Within HISS, KAuCdS₂ (P2/c, #13) is found to have a theoretical smallest direct gap of 3.854 eV and a hole mass (harmonic mean over directions) of 0.909 m_e. Within PBEsol, neutral Tl_At in TlAt (thallium(I) astatide) (Fm-3m, #225) (calculated in a cell of 32 atoms) (remark: doubtful: the moment doesn't fit the electron count, so bands are partly filled on this k-mesh) is found to have a net spin moment of the cell of 1 μB and a largest spin moment on one atom of 0.263 μB. Li₂TlI₂Cl (I-42m, #121) was studied in HSE06, where its theoretical band gap equals 3.67 eV. Within r²SCANh, TiCoCuSn (F-43m, #216) (remark: doubtful) is found to have a theoretical widest gap near the Fermi level of 0.494 eV and a theoretical gap between filled and empty levels of 0.494 eV.